At the HISS level, interstitial H near the interface of HfO2 on In-terminated InAs(001) (7.1 Å into the InAs from interface 2, the lower cation-terminated (001) face of InAs against HfO2, bonded to 1 As at charge +1, bonded to 1 In at charge -1) (remark: one site in one model; shallow levels aren't counted; its depth differs with its charge) shows a stable charge across the gap of InAs of 1 e.